Calculated properties

| crystal | case | functional | remark | ¹¹⁵In NMR quadrupolar coupling parameter C_Q [MHz] | η (EFG) |
|---|---|---|---|---|---|
| a-InGaZnO4 obtained at a quenching rate of 270 K ps⁻¹ | In atom (bonded to 4 O; to 5 O without the defect; 3.31 Å from the defect) at interstitial H (charge -1; as H on metal; nearest metals Ga at 1.7 Å, In at 2.0 Å, In at 2.7 Å, Ga at 3.1 Å and Ga at 3.1 Å) | r2SCAN meta-GGA | such values missed their lab check, which had only other elements; a learned potential made the glass; usually not the lowest form at this charge | 294 | 0.57 |